Simulation summary

Within DFT (LDA), an α-In2Se3 homobilayer (both tetrahedrally coordinated sides at the outer surfaces) switching from AbBcA BaCcB to AbBcA CbAaC by interlayer sliding (under -2% biaxial strain, stacking listed bottom to top, anions in uppercase) (remark: not checked against measurements; a layer's own planes slip at some shifts, so it may keep its form only by symmetry; a change to the β form may be easier than sliding) is found to have a sliding energy barrier of 21.60 meV per unit cell and an area-normalised energy barrier to interlayer sliding of 1.638 meV/Å^2.